Simulation summary

Cu4 Fe1 Ge2 S7 (C2) was studied in r2SCAN (remark: without LO-TO splitting), where its highest zone-center phonon frequency equals 391 cm⁻¹.
Ca2 Ga1 Mn1 O5 (Pnma) (at 300 K) was studied in r²SCAN+U, where its lattice thermal conductivity within one 100 nm grain (a) equals 3.4 W/(m K), its lattice thermal conductivity within one 100 nm grain (b) equals 2.6 W/(m K) and its lattice thermal conductivity within one 100 nm grain (c) equals 3.4 W/(m K).
Within r²SCAN+U, Mo2 O7 Y2 (I4_1/a) is found to have a thermal expansion at 300 K (a) of 8.7 ppm/K, a thermal expansion at 300 K (b) of 8.7 ppm/K and a thermal expansion at 300 K (c) of 11.4 ppm/K.
Within r2SCAN, BaAgSF (P4/nmm) is found to have a strongest infrared line of 127 cm-1, a strongest infrared line's intensity of 473 km/mol, a total infrared intensity of 1155 km/mol and a highest polar longitudinal frequency of 353 cm-1.
As1 B1 Ba1 O5 (P3_121) was studied in r2SCAN, where its largest Pockels coefficient equals 0.83 pm/V, its largest n3r equals 4.20 pm/V and its largest n3r over the permittivity along the field equals 0.48 pm/V.
Experiment gives Sr(Ni0.5W0.5)O3 (alloy, I4/m) a static permittivity of 18 (ceramic, at microwave frequency). Within r²SCAN+U and HSE06, Ni1 O6 Sr2 W1 (I4/m) is found to have a static dielectric constant of 19.2.
Gd3OsO7 (Amm2) was studied in r²SCAN and HSE06, where its elastic constant (C11) equals 304 GPa, its elastic constant (C12) equals 125 GPa, its elastic constant (C13) equals 75.8 GPa, its elastic constant (C22) equals 278 GPa, its elastic constant (C23) equals 86.9 GPa and its elastic constant (C33) equals 109 GPa.
Within PBEsol on HSE06 bands + SOC, mobile holes (h⁺) in B4 MgSe (remark: The power factor isn't converged with the carriers' mesh of wavevectors) is found to have a drift mobility at 300 K of 18 cm²/(V s), a weighted mobility at 300 K of 29 cm²/(V s), a diffusion coefficient at 300 K of 0.47 cm²/s, a momentum relaxation time at 300 K of 14 fs, an acoustic branches share of resistance to nearest 5 percent of 15 and a conductivity mass at 300 K of 1.3 m_e.